3-atom Sn cluster adsorbed on Si(111) whose top Si atoms each carry one CH₃, lowest-energy isomer identified, without surface reaction
functional: DFT-PBEsol
remark: the same calculation in r2SCAN+rVV10 missed its lab check; the program warned about an electronic state
per-atom atomisation energy of the adsorbed cluster into gas-phase atoms, leaving the clean slab: 2.09 eV

Nb_4 cluster on the clean m-HfO₂(1̄11) surface, lowest-energy isomer identified, without surface reaction
functional: DFT-PBEsol
remark: the same calculation in r2SCAN+rVV10 missed its lab check; the program warned about an electronic state
per-atom atomisation energy of the adsorbed cluster into gas-phase atoms, leaving the clean slab: 5.56 eV

4-atom manganese cluster adsorbed on the α-cristobalite SiO₂(101) surface bearing 2.4 trimethylsiloxy and 2.4 OH groups per nm², lowest-energy isomer identified, without surface reaction
functional: DFT-PBEsol
remark: the same calculation in r2SCAN+rVV10 missed its lab check; may include a change of the surface itself; an atom lies within the surface; rests on an intact structure that is metastable against reacting with the surface; a cluster changed between flat and heaped in this method; the flat form may be barely stable, or a saddle; its magnetic state differs between methods; the flat form isn't level
per-atom atomisation energy of the adsorbed cluster into gas-phase atoms, leaving the clean slab: 1.47 eV
energy to split into supported clusters of 2 and 2 atoms: 2.93 eV

Nb_3 on TiN(111):F, with F in all sites of the next N layer, putative global minimum, including any reaction with the surface
functional: DFT-PBEsol
remark: the same calculation in r2SCAN+rVV10 missed its lab check; it reacts with the surface, and a lower structure may well be missing; the program warned about an electronic state; an idealized termination
per-atom atomisation energy of the adsorbed cluster into gas-phase atoms, leaving the clean slab: 5.35 eV